[transition-state theory on rev-vdW-DF2//r2SCAN+rVV10] clean (100)-oriented TiN surface, reaction [C7H8N]* + Ru(tmm)(CO)3 → [C7H8N]Ru(tmm)(CO)2* + CO (Ru(tmm)(CO)3 = tricarbonyl(trimethylenemethane)ruthenium) at a full inhibitor layer of p-toluidine (bound by toluidine → C7H8N* + ½ H2; 5.6 per nm²), less one molecule per cell,, 1.78 nm² surface unit cell, gas-phase pressure of 10 Pa (remark: not checked against measurements; from a constrained structure, not a true saddle; its electronic state is in doubt; with estimated vibrations): log10 of the surface reaction rate constant relative to the adsorbed state, k in s⁻¹, T = 250 °C = -77.9
[transition-state theory on rev-vdW-DF2//r2SCAN+rVV10] pristine Cu(111), reaction [C4H9S]* + HfI4 → I* + [C4H9S]HfI3 at a full inhibitor layer of butanethiol (bound by BuSH → C4H9S* + ½ H2; 6.1 per nm²), less one molecule per cell,, 1.48 nm² surface unit cell, gas-phase pressure of 10 Pa (remark: not checked against measurements; from a constrained structure, not a true saddle; with estimated vibrations): log10 of the surface reaction rate constant relative to the adsorbed state, k in s⁻¹, T = 250 °C = -3.1, log10 of the reactive uptake coefficient at 250 °C = -16.6
[transition-state theory on HSE06-D3(BJ)//r2SCAN+rVV10] amorphous HfO2 with 6.7 OH per nm², reaction HfCl4 → HfCl3* + Cl* at a full inhibitor layer of butyltrihydroxysilane (bound by Si(nBu)(OH)3 + OH* → SiC4H11O3* + H2O; 4.2 per nm²), less one molecule per cell,, 1.19 nm² cell, gas at 10 Pa (remark: not checked against measurements; from a constrained structure, not a true saddle; one patch of a glass that a learned potential made; the inhibitors move aside, over an unknown barrier; the reference layer relaxed to a lower form; the top may be a constrained point on the way into the layer; with estimated vibrations): log10 of the surface reaction rate constant relative to the adsorbed state, k in s⁻¹, T = 250 °C = 6.6
[transition-state theory on r2SCAN+rVV10] pristine Mo(110), reaction Ru(tmm)(CO)3 → Ru(tmm)(CO)2* + CO* (Ru(tmm)(CO)3 = tricarbonyl(trimethylenemethane)ruthenium) at a full inhibitor layer of acetylacetone (enol) (bound by Hacac → C5H7O2* + ½ H2; 3.3 per nm²), less one molecule per cell,, 1.54 nm² surface unit cell, gas-phase pressure of 10 Pa (remark: not checked against measurements; from a constrained structure, not a true saddle; the top may be a constrained point on the way into the layer; the top may be too high; with estimated vibrations): log10 of the surface reaction rate constant relative to the adsorbed state, k in s⁻¹, T = 250 °C = 7.4, log k_b (base 10, backward reaction, s⁻¹) at 250 °C = -0.6, log10(r_fwd / s⁻¹) per site at 250 °C, reverse reaction neglected = -0.9
[transition-state theory on optB88-vdW//r2SCAN+rVV10] amorphous RuO2 film on Ru(0001) bearing 3.8 OH/nm² (model of the native oxide on Ru), reaction Hf(NMe2)4 → C8H23HfN4* + H* (by C-H scission; Hf(NMe2)4 = tetrakis(dimethylamido)hafnium) at a full inhibitor layer of butanethiol (bound by BuSH + OH* → C4H9S* + H2O; 3.8 per nm²), 1.57 nm² surface unit cell, gas-phase pressure of 10 Pa (remark: not checked against measurements; an unconfirmed saddle; its electronic state is in doubt; one patch of a glass that a learned potential made; with estimated vibrations): log10 of the surface reaction rate constant relative to the adsorbed state, k in s⁻¹, T = 250 °C = -3.3
[transition-state theory on optB88-vdW//r2SCAN+rVV10] pristine W(110), reaction Hf(NMe2)4 → Hf(NMe2)3* + NMe2* (Hf(NMe2)4 = tetrakis(dimethylamido)hafnium) at a full inhibitor layer of butyltrihydroxysilane (bound by Si(nBu)(OH)3 → SiC4H11O3* + ½ H2; 5.4 per nm²), less one molecule per cell,, 1.48 nm² surface unit cell, gas-phase pressure of 10 Pa (remark: not checked against measurements; from a constrained structure, not a true saddle; the inhibitors move aside, over an unknown barrier; the reference layer relaxed to a lower form; with estimated vibrations): log10 of the surface reaction rate constant relative to the adsorbed state, k in s⁻¹, T = 250 °C = -46.1
[transition-state theory on rev-vdW-DF2//r2SCAN+rVV10] amorphous SiO2 with 4.1 OH/nm², reaction O-[C5H10F3Si]* + MoCl5 → O-MoCl4* + [C5H10F3Si]Cl at a full inhibitor layer of (dimethylamino)dimethyl(3,3,3-trifluoropropyl)silane (bound by SiMe2(C2H4CF3)(NMe2) + H* → SiC5H10F3* + C2H7N; 2.1 per nm²), less one molecule per cell,, 1.45 nm² surface unit cell, gas-phase pressure of 10 Pa (remark: not checked against measurements; one patch of a glass that a learned potential made; the slab has a lower form; with estimated vibrations): log10 of the surface reaction rate constant relative to the adsorbed state, k in s⁻¹, T = 400 °C = -3.7
[transition-state theory on optB88-vdW//r2SCAN+rVV10] pristine Ru(0001), reaction HfI4 → HfI3* + I* at a full inhibitor layer of acetic acid (bound by AcOH → C2H3O2* + ½ H2; 7.6 per nm²), 1.57 nm² surface unit cell, gas-phase pressure of 10 Pa (remark: not checked against measurements; from a constrained structure, not a true saddle; the inhibitors move aside, over an unknown barrier; the top may be a constrained point on the way into the layer; with estimated vibrations): log10 of the surface reaction rate constant relative to the adsorbed state, k in s⁻¹, T = 250 °C = 0.4